Computed values

| compound | symmetry | case | theory | remark | result | experiment |
|---|---|---|---|---|---|---|
| (001)-oriented Co3Pt4Ni2 surface | C2/m | thickness t = 15.0 Å | GGA-PBEsol | - | net magnetic moment μ 1.0 Bohr magnetons per atom | - |
| Ta2MoFe | Fm-3m | (110) surface, 8.8 Å film | GGA-PBEsol | - | electronic DOS in a window of about ±0.2 eV centered on the Fermi energy 0.877 states/eV per atom | - |
| LaNiGe3 | I4mm | aluminum at the germanium position (Al_Ge) (5-fold site), 1-in-15 replacement | r2SCAN+SOC | - | electronic DOS in a window of about ±0.4 eV centered on the Fermi energy 0.285 states/eV per atom | - |
| RbKS | Pnma | - | PET-MAD-S 1.6 (machine-learned potential) | - | ΔH_f -1.3 eV per atom | - |
| TaNb3Ti2C6 | C2/m | - | MACE-MPA-0 (machine-learned potential) | without LO-TO splitting | maximum zone-center phonon frequency (no LO-TO splitting) 700 cm⁻¹ | - |
| Ga2SbBi | P-4m2 | neutral gallium-on-antimony antisite (Ga_Sb), 32-atom supercell, referenced to the pure elements | GGA-PBEsol | doubtful | formation energy E_f 0.6 eV | - |
| Rh4Al | I4/m | tin at the aluminum position (Sn_Al), 25% Sn-doped | DFT-LDA | - | electronic DOS in a window of about ±0.4 eV centered on the Fermi energy 1.011 states/eV per atom | - |
| Co2Pt2NiAl | P4mm | - | r²SCAN | - | ΔH_f -0.3 eV per atom | - |
| (110)-oriented CsLiSeO4 surface | F-43m | thickness t = 5.8 Å | r²SCAN | - | electron affinity χ 1.0 eV | - |
| CrIr2Rh | I-4m2 | (100) surface, 7.5 Å film | GGA-PBEsol | - | work function φ 5.1 eV | - |
| 6R-tantalum(IV) selenide | - | tungsten at the tantalum position (W_Ta) (site 1 of 2), 1-in-8 replacement | GGA-PBEsol | - | electronic DOS in a window of about ±0.4 eV centered on the Fermi energy 0.588 states/eV per atom | - |
| coesite (silicon(IV) oxide) | - | - | r²SCAN | - | ΔH_f -3.0 eV per atom | formation enthalpy = -907.6 kJ/mol (coesite, 298 K) |
| (001)-oriented LaBiO4 surface | C2/c | thickness t = 4.1 Å | r2SCAN+D3(BJ)-ATM | - | calculated smallest valence-to-conduction band gap at the same k-point 1.677 eV | - |
| VPt3Zn2 | P4/mmm | - | r²SCAN | - | ΔH_f -0.6 eV per atom | - |
| potassium zirconium fluoride | C2/c | neutral zirconium vacancy (V_Zr), 54-site supercell | HSE | - | calculated maximum bandgap in the neighbourhood of the Fermi energy 4.135 eV; calculated energy of the lowest unoccupied state relative to the highest occupied state 4.135 eV | - |
| (100)-oriented V7Pt surface | I4/mmm | thickness t = 8.4 Å | HSE | - | calculated electronic band gap 0.0 eV | - |
| K3Na3Pt3SbTe5 | P1 | distant pair | HSE | - | calculated maximum bandgap in the neighbourhood of the Fermi energy 0.617 eV; calculated energy of the lowest unoccupied state relative to the highest occupied state 0.617 eV; M_tot per cell 2 μ_B; maximum local spin moment 0.267 μ_B | - |
| Ba3SrSn2Te6 | P1 | - | SOGGA | doubtful: it includes the strain energy of another functional's geometry | enthalpy of mixing ΔH_mix from the C2/c end members Ba2SnTe3 and Sr2SnTe3 8.249 meV atom⁻¹ | - |
| Au2SnSb | R3m | (11-20) surface, 6.2 Å film | GGA-PBEsol | - | surface energy γ 0.6 J m⁻² | - |
| RbCdInI6 | P312 | - | r²SCAN | - | electron effective mass m* 0.67 m_e | - |
| (100)-oriented Sc5GeTe5 surface | C2/m | thickness t = 12.1 Å | HSE | - | electronic DOS in a window of about ±0.2 eV centered on the Fermi energy 0.295 states/eV per atom | - |
| kesterite copper zinc tin selenide | - | iridium at the tin position (Ir_Sn), 12.5% Ir-doped | DFT-LDA | doubtful | M_tot per cell 0.008 μ_B; maximum local spin moment 0.002 μ_B | - |
| Ga4AlN2P3 | R3m | - | r²SCAN | - | unit cell dimension a 3.600 Å; c 44.20 Å; mass per unit volume 4.287 g/cm^3; mean nearest-neighbor separation 2.107 Å; shortest nearest-neighbor distance 1.880 Å | - |
| Na2CaMgBr6 | R3 | - | HSE | - | directional harmonic mean hole mass ⟨1/m_h*⟩⁻¹ 0.992 m_e | - |